Calculated properties

When Zr<sub>4</sub>Nb<sub>5</sub>WAl<sub>2</sub> in Amm2, no. 38 is calculated with a calculation of the electrons' pair interaction (RPA screening on LDA's bands), the screened Coulomb parameter N(E<sub>F</sub>)⟨W⟩_FS is 0.55.